{"compound": "manganese interstitial embedded in the layer of an unsupported 2H-WSe2 monolayer", "method": "r2SCAN+rVV10", "remark": "the same atoms are lower as another defect; not checked against measurements", "binding energy of the free neutral atom to the sheet (positive if bound) [eV]": -0.06}